DFT results

According to SevenNet-l3i5 (machine-learned potential), BaSbO₃ [P-1, no. 2] has an incompressibility of 117 GPa. According to HISS, K₂TeBr₄I₂ [I4/m, no. 87] has an incompressibility of 8 GPa. According to DFT-PBEsol, Sr₂AlGeP [P2₁/m, no. 11] has an incompressibility of 46 GPa. According to DFT-PBEsol, Pb₃ZnS₃Te [R3m, no. 160] has an incompressibility of 37 GPa. According to DFT-HSE06, NbOsSb [F-43m, no. 216] has an incompressibility of 209 GPa. At the rev-vdW-DF2 level, SnInPSe [P3m1, no. 156] shows an incompressibility of 31 GPa. At the rVV10 level, SnGe₃Se₄ [Pm, no. 6] shows an incompressibility of 29 GPa. At the DFT-HSE06 level, NiCu3Ga2 [P-3m1] shows an incompressibility of 114 GPa. At the DFT-HSE06 level, BaCd5 [P6/mmm] shows an incompressibility of 39 GPa. According to DFT-PBEsol, MgAg₂SnSSe₃ [Cm, no. 8] has an incompressibility of 53 GPa. According to PET-OMat-S (machine-learned potential), MnFe₃Co₂Ni₂ [C222, no. 21] has an incompressibility of 114 GPa. According to PET-OMat-S (machine-learned potential), LaZnHfAs₃ [P2₁/m, no. 11] has an incompressibility of 67 GPa. According to DFT-PBEsol, IrRuCuAl [F-43m, no. 216] has an incompressibility of 243 GPa. According to DFT-PBEsol, BaAuZnIn [R3m, no. 160] has an incompressibility of 49 GPa. At the DFT-r2SCAN level, Ti₂N₂O [I4/mmm, no. 139] shows an incompressibility of 181 GPa. At the PET-OMat-S (machine-learned potential) level, Ga₃AlSb₃As [Pm, no. 6] shows an incompressibility of 47 GPa. At the DFT-PBEsol level, Ta₂CrIr [P4/mmm, no. 123] shows an incompressibility of 264 GPa. According to PET-OMat-S (machine-learned potential), CaAuSb [P6₃mc, no. 186] has an incompressibility of 45 GPa. According to SevenNet-0 (machine-learned potential), Mg₃InN₃ [P4/mmm, no. 123] has an incompressibility of 118 GPa. According to DFT-PBEsol, Ba₂AuCu [Fm-3m, no. 225] has an incompressibility of 34 GPa. According to PET-OMat-S+D3(BJ) (machine-learned potential), K₃Ag₃Sb₂ [R-3m, no. 166] has an incompressibility of 23 GPa. According to PET-MAD-S 1.6 (machine-learned potential), BaCaCdSb₂ [Cmc2₁, no. 36] has an incompressibility of 36 GPa. At the SevenNet-l3i5 (machine-learned potential) level, Ba₂SbAsO₇ [Imma, no. 74] shows an incompressibility of 121 GPa. At the PET-OMat-S (machine-learned potential) level, LaSH [P6₃/mmc, no. 194] shows an incompressibility of 78 GPa.